non-crystalline In–Ga–Zn oxide with [In]:[Ga]:[Zn] = 3:2:1, O atom (bonded to 1 In, 1 Ga and 2 Zn at 1.91 to 2.14 Å), quenched structure 3, no defects by r²SCAN (remark: such values missed their lab check; a learned potential made the glass) => ¹⁷O quadrupole coupling constant (C_Q) -1.68 MHz, EFG asymmetry parameter η 0.82
amorphous indium-zinc oxide (1:2 In:Zn), O atom (bonded to 2 In and 1 Zn at 1.96 to 2.14 Å), quenched structure 4, no defects by HSE06 on r²SCAN geometries (remark: such values missed their lab check; a learned potential made the glass) => ¹⁷O quadrupole coupling constant (C_Q) 5.51 MHz